Calculations on Y6CoNiTe2 [Pm] with r²SCAN yield a mean distance from Co to its 2 nearest neighbours of 2.417 Å and a mean distance from Ni to its 2 nearest neighbours of 2.417 Å.